DFT results

crystal; symmetry; system; functional; result
Ca3ZnCoO6; C2/c, #15; -; r2SCAN+U; volume per atom 11.7 A^3/atom
Pa3N4; I-43d, #220; (211) face; DFT-r2SCAN; γ_surf 1.23 J/m²